DFT results

Crystal & Symmetry & System & Method & Remark & Result \\
\hline
amorphous In-Zn oxide (In:Zn = 1:2) & - & O atom (bonded to 1 In and 4 Zn; to 1 In and 3 Zn without the defect; 3.25 Å from the defect) at interstitial H (charge -1; as a hydroxyl; nearest metals Zn at 2.3 Å, Zn at 2.6 Å, Zn at 2.6 Å, Zn at 2.6 Å and Zn at 2.7 Å) & LAK on r2SCAN geometries & such values missed their lab check; a learned potential made the glass; it may ionize in a larger cell; metals trap two of the electrons, and in HSE06 such forms are almost never as stable as charge +1; the sign means little, as η is near 1 & quadrupole coupling C_Q of ¹⁷O -2.07 MHz \\
one added water molecule (whole or as two hydroxyls) in amorphous In-Ga-Zn oxide (In:Ga:Zn = 10:1:1) & - & Fermi level at the conduction band minimum, against water vapour & HISS & a learned potential made the glass; not checked against measurements, and a related check on crystals missed; without dispersion & standard deviation over sites beside voids of the formation energy (charge 0, as two hydroxyls) 0.25 eV; standard deviation over sites beside voids of the formation energy (charge 0, as a whole molecule) 0.35 eV \\
InCl$_{3}$ adsorbed at the hydroxylated (001) surface of anatase TiO$_{2}$, with a terminal OH density of 4.7 nm⁻² & - & undissociated, 0.78 molecules/nm² & ωB97M-V//r2SCAN+rVV10 & not checked against measurements; the real surface's reconstruction is left out; counts from the monomer, though the vapour can be largely dimers & adsorption energy (negative if bound) -1.72 eV \\
Zn-Ti co-doped wurtzite GaN with 16.7% Zn and 16.7% Ti on the cation sites & - & fully relaxed, single Ga$_{32}$Zn$_{8}$Ti$_{8}$N$_{48}$ SQS, single domain & HSE06 & not checked against measurements & elastic constant C11 317 GPa; elastic constant C12 134 GPa; elastic constant C13 110 GPa; elastic constant C33 319 GPa; elastic constant C44 83 GPa \\
isolated neutral I–Cs diatomic system & - & lowest-lying state found, unrestricted orbitals & scalar-relativistic r2SCAN & - & expectation value of S² (0.8 Å apart) 6.01; expectation value of S² (0.9 Å apart) 2.68; expectation value of S² (1 Å apart) 2.00; expectation value of S² (1.1 Å apart) 2.00; expectation value of S² (1.2 Å apart) 2.00; expectation value of S² (1.3 Å apart) 2.01 \\
conversion of Ir(acac)(CO) to IrH(acac)(OH)(CO) by vapor-phase oxidative addition of H$_{2}$O & - & acac: acetylacetonate & PBE0-D3(BJ)//ωB97X-D3(BJ) & the same calculation in ωB97M-V missed its lab check on transition metals' reaction enthalpies & reaction enthalpy at 298 K -114.7 kJ/mol \\
the fcc Rh(111) / 4 atomic planes of rock-salt HfN(001) / fcc Rh(111) junction & - & listed from the bottom up, matched at 5:3:5 surface cells, strained by up to 1.9%, each crystal's close-packed rows turned from the last one's by 14° then 14°, the two leads twinned & r²SCAN & an idealized interface & interlayer spacing (between the HfN and the upper Rh) 2.59 Å; shortest N-Rh distance (between the HfN and the upper Rh) 3.09 Å; shortest Hf-Rh distance (between the HfN and the upper Rh) 2.58 Å \\
Y,Ti-codoped m-Hf$_{0.5}$Zr$_{0.5}$O$_{2}$ (P21/c), 6.25% Y and 3.12% Ti per cation site, compensating V_O on 1.56% of O sites & - & fully relaxed, single Zr$_{15}$Hf$_{14}$Y$_{2}$TiO$_{63}$ SQS & r2SCAN+rVV10 & - & effective coordination number of Ti 5.4; mean bond length of Ti 1.968 Å; effective coordination number of O 3.4; mean bond length of O 2.132 Å \\
a 2-atom Sb cluster on Ru(0001) & - & lowest flat-lying form & r2SCAN+rVV10 & - & shortest Sb-Sb distance within the cluster 3.34 Å; shortest distance to a surface Ru atom 2.63 Å; net Bader charge on the cluster 0.38 e; net Hirshfeld spin moment on the cluster 0.0 μB; adhesion energy against the free cluster frozen in this shape (positive if bound) 8.26 eV \\
amorphous In-Zn oxide (In:Zn = 1:1) & - & In atom (bonded to 5 O at 2.05 to 2.59 Å), defect-free, quenched sample 2 & r2SCAN with semicore states & such values missed their lab check, which had only other elements; a learned potential made the glass & quadrupole coupling C_Q of ¹¹⁵In -224 MHz \\
an interstitial O2 molecule in amorphous In-Ga-Zn oxide (In:Ga:Zn = 5:1:6) & - & at a site beside a void where it rests at charge 0 as a triplet O2 molecule, with O bonded to no metal, and O bonded to In at 2.60 Å & DD-PBE0 & a learned potential made the glass; not checked against measurements, and a related check on crystals missed; one site in one model & transition level below conduction band (0/-2) 0.76 eV; transition level below conduction band (0/-1) 0.99 eV; transition level below conduction band (-1/-2) 0.52 eV \\
interstitial H near the interfaces of the Hf$_{0.5}$Zr$_{0.5}$O$_{2}$/SiO$_{2}$/Si(001) structure & - & 1.5 Å into the amorphous Hf0.5Zr0.5O2 from interface 3, the second interface of SiO2 with Hf0.5Zr0.5O2, bonded to 1 O at charge +1, bonded to 1 Hf at charge -1, Fermi level at the VBM of Si, against H2 molecules & HISS & one site in one model; not checked against measurements & formation energy (charge +1) 0.17 eV; formation energy (charge 0) 2.59 eV; formation energy (charge -1) 2.21 eV \\
wurtzite zinc monoxide & - & Zn-site vacancy neighboring substitutional Cu on the Zn site, charge -2, spin 1/2, about Cs symmetry, nucleus: O with 3 Zn at 1.95 to 1.96 Å and 1 Cu at 2.08 Å, 2.08 Å from the atom with the most spin, mean of 2 alike & HSE06 & - & principal ¹⁷O hyperfine value (smallest in size) -16.1 MHz; principal ¹⁷O hyperfine value (middle in size) -16.3 MHz; principal ¹⁷O hyperfine value (largest in size) -37.8 MHz; core-polarization part of the isotropic ¹⁷O hyperfine coupling 5.23 MHz \\
[Ni(C$_{3}$H$_{4}$N$_{2}$)$_{2}$(H$_{2}$O)$_{4}$]²⁺ dissolved in water & - & octahedral, triplet, ligand bound by 2 ring N, protonated at ring N ×2; ligand, in any protonation state: pyrazole & B3LYP-D4/C-PCM with 12 explicit outer waters & - & mean bond length from Ni to the ligand's ring N 2.069 Å; mean bond length from Ni to water 2.133 Å; number of hydrogen bonds donated to the outer waters 10; number of hydrogen bonds accepted from the outer waters 3 \\
elementary step SiHF$_{2}$* → SiF$_{2}$* + H* at the Ni/Si-terminated (111) surface of NiSi & - & - & r2SCAN+rVV10//rev-vdW-DF2 & the same calculation in rev-vdW-DF2 missed its lab check & activation barrier from the adsorbed reactant 0.26 eV \\
dizinc stannate & No. 91 & substitutional Sb on the Zn site, at the 4c position, 4 × O at ⟨d⟩ = 1.99 Å & HSE06 + a hydrogenic model with r2SCAN's band mass & the host's gap may be too narrow & transition level above valence band (+1/0) 3.30 eV; transition level below conduction band (+1/0) 0.03 eV \\
complexation reaction [MoO$_{2}$(OH)$_{2}$(H$_{2}$O)] + C$_{3}$H$_{6}$O$_{3}$ ⇌ [MoO$_{2}$(C$_{3}$H$_{5}$O$_{3}$)(OH)(H$_{2}$O)] + H$_{2}$O in aqueous medium & - & ligand, in any protonation state: L-lactate & ωB97M-V/C-PCM//B3LYP-D4 with no outer waters & not checked against measurements, and ωB97M-V/SMD's mean absolute error on binding constants is 8.1 log units & log10 of the equilibrium constant at 25 °C 2.4 \\
amorphous indium gallium zinc oxide with an atomic ratio of In:Ga:Zn = 1:2:1 & - & In atom (with a share of the trapped electrons; neighbours O at 2.10, 2.17, 2.38 and 2.42 Å; nearest metal In at 2.81 Å; 3.99 Å from the defect) at interstitial H (charge -1; as a hydroxyl; nearest metals Zn at 2.3 Å, Zn at 2.4 Å, Ga at 2.5 Å, In at 2.7 Å and In at 3.0 Å) & HSE06 ΔSCF on r2SCAN geometries & not checked against measurements; a learned potential made the glass; metals trap two of the electrons, and in HSE06 such forms are almost never as stable as charge +1; without the cell's charged background, about 0.2 eV higher per unit of positive charge & core-level In 3d binding-energy shift (relative to its element's mean in the defect-free film) -0.50 eV \\
low quartz (silicon(IV) oxide) & - & interstitial Cu atom neighboring substitutional Al on the Si site, charge +1, spin 1/2, about C1 symmetry, nucleus: Cu with 3 O at 1.86 to 1.99 Å, part of the defect and with the most spin & r2SCAN on HSE06 geometries & not checked against measurements & quadrupole coupling eQVzz/h of ⁶³Cu 61.7 MHz \\
zinc-blende gallium monoarsenide & No. 216 & substitutional P on the Ga site, charge +1, Td symmetry, local vibrational mode: the only one, 3-fold degenerate & RPBE at r2SCAN's lattice & the cell may be too small; may lie within the host's longitudinal optical band & harmonic wavenumber (64-site cell, one k-point) 303 cm-1 \\
Si0.5Ge0.5(100), with OH on each dimer's Si and H on its Ge, on alternate sides of the row, after replacing 3.3 OH per nm² by F & - & 1.23 nm² supercell & RPBE//r2SCAN+rVV10 & one random arrangement of the alloy; r2SCAN+rVV10 missed its lab check on level shifts & shift of the vacuum level from the unmodified surface (against the potential deep in the slab) 0.99 eV \\
InMgLi$_{2}$ & No. 225 & r2SCAN lattice parameters and atomic positions & r²SCAN & - & ballistic conductance per area (across the (001) plane) 0.618 ×10¹⁵ S/m²; ballistic conductance per area (across the (110) plane) 0.641 ×10¹⁵ S/m²; ballistic conductance per area (across the (111) plane) 0.664 ×10¹⁵ S/m² \\
CH$_{3}$Cl on an otherwise clean Cu(111) surface & - & undissociated, 1.14 molecules/nm² & r2SCAN+rVV10 & this method missed its lab check & adsorption energy (negative if bound) -0.44 eV \\
free-standing ZrO$_{2}$ slab (parent phase: polar orthorhombic Pca21, orientation: (010), cation layers: 6) & - & P ∥ c, 4 H$_{2}$O(ads) per face, 27 Å² cell & LDA on r2SCAN+rVV10 geometries & the same calculation in r2SCAN+rVV10 missed its lab check & surface energy (mean of both faces, relative to the crystal and free H2O at 0 K) -1.7 J/m²; energy change from the bare film (per H2O taken up, negative if favorable) -1.511 eV \\